DFT results

Calculations on Au2Ga2TeSe3 in C2 with DFT-r2SCAN (remark: doubtful: the cell and its end members may not have kept one structure) yield a ΔH$_{mix}$ relative to AuGaTe$_{2}$ (I$\bar{4}$2d) and AuGaSe$_{2}$ (I$\bar{4}$2d) of -1.250 meV per atom. With DFT-HSE06, we obtain for Au$_{2}$Ga$_{2}$Te$_{3}$Se in C2, #5 (remark: doubtful: the cell and its end members may not have kept one structure) a ΔH$_{mix}$ relative to AuGaTe$_{2}$ (I$\bar{4}$2d) and AuGaSe$_{2}$ (I$\bar{4}$2d) of 9.073 meV per atom.